DFT results

r2SCAN+rVV10 gives a full inhibitor layer of butylphosphonic acid (bound by BuPO3H2 + OH* → PC4H10O3* + H2O) on amorphous SiO2 with 4.1×10¹⁴ OH/cm² (1.45 nm² supercell, coverage of 3.4 molecules/nm²) (remark: one patch of a glass that a learned potential made; the reference surface relaxed to a lower form; the slab has a lower form) a highest occupied level of the slab relative to vacuum of -7.11 eV and a conduction band minimum of the slab relative to vacuum of -1.60 eV.